[MS2] Hf5Co4Ni (space group P4/mmm), Sc substituting for Hf (site 3 of 3), 20% Sc: spin polarisation near the Fermi level = 36.64 %